Calculations on the reaction HfH(cyclo[CCHCHCHCH])* → HfH* + cyclo[CCHCHCHCH]* on Hf/N-terminated HfN(100) with r²SCAN+rVV10//rev-vdW-DF2 (remark: the same calculation in rev-vdW-DF2 missed its lab check; DFT didn't follow the whole path) yield an activation barrier from the adsorbed reactant of 2.27 eV.